Calculated properties

According to rev-vdW-DF2, solid-phase Be$_4$(NO$_3$)$_6$O (molecular crystal, space group P3, 3 formula units per primitive cell) (remark: this method missed its lab check on differences between like compounds; probably too high, as the crystal has no thermal expansion or disorder) has a ΔS$_{sub}$(298 K, 1 bar) of 240 J/(mol K).

According to rev-vdW-DF2, solid Lu(C2H12B2N)3(thf) (C2H12B2N has SMILES [BH3-][N+]([BH3-])(C)C) (molecular crystal, space group P21/c, 4 formula units per primitive cell) (remark: this method missed its lab check on differences between like compounds; probably too high, as the crystal has no thermal expansion or disorder) has a ΔS$_{sub}$(298 K, 1 bar) of 246 J/(mol K).

According to rev-vdW-DF2, the sublimation Al2(hmds)2(Me)2(NH2)2(s) → Al2(hmds)2(Me)2(NH2)2(g) (molecular crystal, space group P21/c, 2 formula units per primitive cell, hypothetical packing copied from the Ga analogue) (remark: this method missed its lab check on differences between like compounds; probably too high, as the crystal has no thermal expansion or disorder; a very soft mode may overstate the entropy and pressure) has a ΔS$_{sub}$(298 K, 1 bar) of 285 J/(mol K).

According to rev-vdW-DF2, solid-phase Cr(C$_5$H$_5$)(CO)$_3$H (molecular crystal, space group P21/c, 4 formula units per primitive cell) (remark: this method missed its lab check on differences between like compounds; probably too high, as the crystal has no thermal expansion or disorder) has a ΔS$_{sub}$(298 K, 1 bar) of 195 J/(mol K).